[HSE] wurtzite GaN in P63mc, F on N's site next to a vacancy of Ga, charge +1, spin 1, about Cs symmetry, nucleus: Ga with 4 N at 1.93 to 1.95 Å, 1.93 Å from the atom with the most spin, mean of 2 alike (remark: the ground state is unsure; the isotropic part lacks core polarization): principal ⁶⁹Ga hyperfine value (smallest in size) = -50.0 MHz, principal ⁶⁹Ga hyperfine value (middle in size) = -50.9 MHz, principal ⁶⁹Ga hyperfine value (largest in size) = -51.4 MHz